DFT results

Within PET-OMat-S (machine-learned potential), rubidium hexafluoroplatinate(IV) (Rb2PtF6) [#164] (+1.5% shear deformation between [11-20] and [1-100]) is found to have an energy relative to the unstrained cell of 0.144 meV/atom and a shear stress of 0.176 GPa.